Sr2Ag2Ge (C2/c, #15), (010) face, slab thickness = 6.0 Å; HSE06; calculated Eg: 0.00 eV
NbVGe2Sb2 (P4mm), neutral Sb-on-V antisite, 24-atom cell; PBEsol; DOS within ~0.4 eV of EF: 0.461 states/eV per atom
In7Ag (P-6m2); r2SCAN; calculated Eg: 0.00 eV
Sr2Bi3 (Pnna, #52), V_Sr^0 center (site 2 of 2), 40-atom simulation cell, Bi-rich chemical potentials; HSE06 (remark: doubtful: it includes the strain energy of another functional's geometry); defect formation enthalpy ΔHf: 0.86 eV
Mg2ZnS2Se (Cmc21, #36), (100) face, slab thickness = 11.9 Å; r2SCAN+D4; calculated Eg: 3.45 eV
Sn2GeSeTe2 (P3m1, #156), V_Se^0 center (next to 3 Ge and 3 Sn), 48-site supercell; r2SCANh; calculated maximum bandgap in the neighbourhood of the Fermi energy: 0.288 eV; calculated electronic gap between occupied and empty levels: 0.217 eV
Ba2SrIn2As4 (P-1, #2), Ge_As center (3-fold site), 1-in-16 replacement; PBEsol; substitution energy: 0.87 eV
Pt2Ni6Ge3Si5 (Pm, #6), V_Ni^0 center (site 5 of 6), supercell size: 32 atoms, reference: pure elements; AM05 (remark: doubtful: it includes the strain energy of another functional's geometry); defect formation enthalpy ΔHf: 1.82 eV
stannite-type Cu2ZnSiTe4, C_Si center, 1-in-5 replacement; DSH; calculated electronic gap between occupied and empty levels: 0.936 eV
L10 NiPt (P4/mmm, #123), Na_Ni center, 1-in-16 replacement; PBEsol; cell parameter a: 2.689 angstrom; unit-cell parameter c: 3.595 angstrom; ⟨dNN⟩ (dopant site, 12-fold coordination): 2.686 angstrom; lattice volume change on a per-atom basis: 1.223 %
ZrW4Mo5 (P4/mmm, #123); PET-MAD-S 1.6 (machine-learned potential); B0: 194 GPa
In4Al3P2As5 (P1, #1), Si_As center (site 2 of 5), 1-in-10 replacement; r2SCAN; cell parameter a: 4.092 angstrom; lattice parameter b: 7.163 angstrom; unit-cell parameter c: 12.56 angstrom; ⟨dNN⟩ (dopant site, 4-fold coordination): 2.537 angstrom; lattice volume change on a per-atom basis: -0.100 %
Sc6N5 (C2/m), neutral N vacancy (site 3 of 3), 33-atom cell, Sc-rich; LDA (remark: doubtful: it includes the strain energy of another functional's geometry); defect formation enthalpy ΔHf: 0.00 eV
LiMgPdSn-type CrFeCoGe, (110) face, slab thickness = 4.0 Å; HSE06; calculated Eg: 0.00 eV
InCoSb (F-43m, #216), Ni_Co center, 1-in-8 replacement; HSE06; substitution energy: -1.25 eV
Sr2MgSn (Fm-3m); PET-MAD-S 1.6 (machine-learned potential); lowest ω_opt(Γ) (< 0 if imaginary): 76.81 cm-1
Mg2LaNbN4 (Pmn21, #31), Ce_La center, 1-in-4 replacement; PBEsol+SOC; net spin magnetisation per cell: 0.948 μB; max. atomic spin moment ms: 0.719 μB; largest magnitude of the atomic orbital moment μL: 0.639 μB
Au5Ag4Al (P4/mmm, #123), (110) face, slab thickness = 6.2 Å; HSE06; work function φ: 4.45 eV
V3O7 (Pmmn), N substituting for O (site 1 of 3), 1 in 28; PBEsol+DMFT; maximum dynamically screened moment of a d shell in the paramagnetic state: 0.982 μB; largest instantaneous d-shell magnetic moment: 1.669 μB
Pd2GeO6 (C2/m, #12); HSE06+D3(BJ); conduction-band effective mass: 0.98 m0
PdAu2Ag5 (Pbam); PBEsol; ΔHf: -0.07 eV per atom
Hf2Ni2Zn3 (C2/m, #12), (100) face, slab thickness = 8.2 Å; HSE06; work function φ: 3.71 eV
Ba6Mg5Ag (Cmmm, #65), (100) face, slab thickness = 9.0 Å; N12; DOS within ~0.2 eV of EF: 1.180 states/eV per atom
CrPO5 (P4/n, #85), free-standing 2D crystal, 2 ML; r2SCAN+rVV10; max. atomic spin moment ms: 0.877 μB
corundum-type divanadium trioxide, (11-20) face, slab thickness = 7.2 Å; HISS (remark: doubtful); ionization potential: 6.20 eV
PbTe3 (P4/nmm, #129); LDA; DOS within ~0.4 eV of EF: 0.471 states/eV per atom
Mg2ScTaO6 (R3, #146), Ti_Sc center, 1-in-4 replacement; r2SCAN; cell parameter a: 5.195 angstrom; unit-cell parameter c: 13.99 angstrom; ⟨dNN⟩ (dopant site, 6-fold coordination): 2.080 angstrom; lattice volume change on a per-atom basis: -0.621 %
LaCrO4 (P21/c); PBEsol; DOS within ~0.4 eV of EF: 0.424 states/eV per atom; spin polarization near the Fermi level: 97.83 %; max. atomic spin moment ms: 0.765 μB
Pt12SiGe3 (P-42m); HSE06; ΔHf: -0.50 eV per atom
copper monoxide (P42/mmc, #131), V_O^0 center, +1.5% biaxial strain in the (001) plane, 32-atom supercell; revTPSS; DOS within ~0.4 eV of EF: 0.559 states/eV per atom
Mg2TaN3 (Cmc21, #36), (100) face, slab thickness = 15.2 Å; TASK; ionization potential: 4.59 eV
L21 TiCu2Al, Ge_Al center, 1-in-8 replacement; HSE06; DOS within ~0.4 eV of EF: 0.344 states/eV per atom